First-principles data

- A15 trivanadium silicide, Fe atom occupying a vanadium lattice site (Fe_V), 1 in 24: MACE-MPA-0 (machine-learned potential) substitution energy -0.02 eV
- PtSnSe4 in P2/m, no. 10: rVV10 formation energy -0.35 eV per atom
- ordered Mg0.2Zn0.8Te in Cm, no. 8, Br atom occupying a Te lattice site (Br_Te) (site 5 of 5), 1 in 15: DFT (r2SCAN) (remark: doubtful) substitution energy 1.08 eV
- SnHfSr2O6 in I4/m, no. 87, Sb atom occupying a Sn lattice site (Sb_Sn), 1 in 4: DFT (PBEsol) (remark: doubtful: it includes the strain energy of another functional's geometry) substitution energy 2.00 eV
- Ti2AlN in P63/mmc: MACE-MPA-0 (machine-learned potential) volume 13.2 Å³ per atom
- HgCdSTe in P3m1, no. 156: PET-OMAD-S (machine-learned potential) volume 29.5 Å³ per atom
- GST124 in R-3m, no. 166, Br atom occupying a Te lattice site (Br_Te) (next to 3 Sb and 3 Te), 1 in 16: PET-OMat-S (machine-learned potential) substitution energy -0.25 eV
- (100) CoHgPd2O4 surface in C2/m, no. 12, 5.9 Å film: PET-OMAD-S (machine-learned potential) surface energy 1.45 J/m²